First-principles data

Compound & Space group & Method & Remark & E_mix (ref. MnCo2Sn and MnRu2Sn, both P4/mmm) [meV atom⁻¹] \\
\hline
CoMnRuSn & Pmmm, #47 & SCAN+rVV10 & doubtful: it includes the strain energy of another functional's geometry & 24.61 \\